Computed values

At the r2SCAN+rVV10 level, a freestanding (111)-oriented monoclinic HfO2 (P21/c) thin film with a thickness of 5 cation layers (clean surface, 2×1 supercell) (remark: not checked against measurements) shows a mean cation Bader charge in cation layer 1 (counted from the surface, mean of both faces) of 2.62 e, a mean cation Bader charge in cation layer 2 (counted from the surface, mean of both faces) of 2.65 e and a mean cation Bader charge in cation layer 3 (counted from the surface, mean of both faces) of 2.65 e. According to r2SCAN+rVV10, a free-standing ZrO2 slab (parent phase: tetragonal P42/nmc, orientation: (100), cation layers: 8) (hkl in the 3.6 × 3.6 × 5.2 Å cell setting, 3 H2O/37 Å² adsorbed on each face) (remark: not checked against measurements) has a mean cation Bader charge in cation layer 1 (counted from the surface, mean of both faces) of 2.67 e, a mean cation Bader charge in cation layer 2 (counted from the surface, mean of both faces) of 2.69 e, a mean cation Bader charge in cation layer 3 (counted from the surface, mean of both faces) of 2.68 e and a mean cation Bader charge in cation layer 4 (counted from the surface, mean of both faces) of 2.69 e. According to r2SCAN+rVV10, a free-standing (-101) film of 8 cation layers cut from monoclinic (P21/c) Hf0.5Zr0.5O2 (Hf and Zr in alternate planes, at +3% biaxial strain, bare) (remark: not checked against measurements) has a mean cation Bader charge in cation layer 1 (counted from the surface, mean of both faces) of 2.59 e, a mean cation Bader charge in cation layer 2 (counted from the surface, mean of both faces) of 2.65 e, a mean cation Bader charge in cation layer 3 (counted from the surface, mean of both faces) of 2.66 e and a mean cation Bader charge in cation layer 4 (counted from the surface, mean of both faces) of 2.67 e.